crystal & symmetry & system & functional & remark & result \\
\hline
potassium aurate & #63 & ε_[001] = +1%, uniaxial & PBE+D3 & doubtful: the k-points may have missed a band edge, or a crossing of bands & mean electron mass 1.22 m_e \\
iron(II) iodide & - & 2D form, biaxial in-plane strain ε = -1.2% & PW91 & - & work function 4.96 eV \\
Mo2 N3 V1 & #187 & - & r2SCAN & doubtful: it includes the strain energy of another functional's geometry & energy of formation -0.75 eV/atom \\
Pt1 S2 Se2 Zr1 & - & 2D form, uniaxial strain of +3% in the sheet plane, transverse to the shortest primitive vector & PBE & - & lattice constant a 3.675 Å; lattice constant b 6.232 Å; mean distance to the nearest neighbour 2.493 Å; height between the outermost atoms 3.266 Å; shortest distance from Zr to its first shell of neighbours 2.509 Å; longest distance from Zr to its first shell of neighbours 2.775 Å \\
half-Heusler IrMnSb & - & +2.25% (111) biaxial strain & WC & - & density of states within about 0.2 eV of the Fermi level 0.467 states/eV per atom; mean Fermi velocity 4.093 10⁵ m/s; spin polarisation near the Fermi level 56.95 %; largest spin moment on one atom 3.194 μB \\
H4 K1 N2 Na1 & #6 & pressure: 4.5 GPa & mBJ & - & mean electron mass 0.56 m_e \\
Ge1 O8 Si2 Sn1 & #47 & +1% (001) biaxial strain & rigid-ion Morse (force field) & - & energy relative to the unstrained cell 3.769 meV/atom; mean in-plane stress, positive in tension 6.242 GPa \\
Ga3Al3As5Sb & P3m1 & -2% biaxial strain in the (0001) plane & r2SCAN & - & energy relative to the unstrained cell 10.06 meV/atom; mean in-plane stress, positive in tension -3.496 GPa \\
ZrTiO4 & I-4m2 & +2% biaxial strain in the (001) plane, other dimensions held & LDA & - & energy relative to the unstrained cell 13.71 meV/atom; mean in-plane stress, positive in tension 8.793 GPa \\
As2 Ca2 O1 Sr2 & #35 & - & r2SCAN & - & lattice constant a 6.638 Å; lattice constant b 15.91 Å; lattice constant c 6.681 Å; density 3.966 g/cm³; mean distance to the nearest neighbour 2.651 Å; shortest distance from Sr to its first shell of neighbours 2.421 Å \\
Ge1 Si3 Ti3 Zr1 & #6 & +3.6% biaxial strain parallel to (001), zero out-of-plane strain & r2SCAN & - & mean distance to the nearest neighbour 2.595 Å; shortest distance from Ti to its first shell of neighbours 2.621 Å; longest distance from Ti to its first shell of neighbours 2.988 Å \\
ordered Si₀.₅Ge₀.₂₅Sn₀.₂₅ & #51 & ε_[100] = +0.8%, uniaxial & GFN1-xTB (tight binding) & - & volume 24.9 Å³/atom \\
alpha-Sr₃P₂O₈ & #166 & ε_[112̄0] = +2%, uniaxial & PBE0@PBE & - & calculated smallest direct gap 8.327 eV \\
delta2-molybdenum mononitride & - & - & rSCAN & - & density of states within about 0.2 eV of the Fermi level 0.445 states/eV per atom; mean Fermi velocity 7.292 10⁵ m/s \\
Li2 O7 Pb1 Ta2 & #139 & - & MACE-MPA-0 (machine-learned potential) & without LO-TO splitting & top optical phonon 758 cm-1 \\
Ga2TeSe & P-3m1 & -2.4% uniaxial strain along [0001] & PBE+D3(BJ) & without LO-TO splitting & top optical phonon 296 cm-1 \\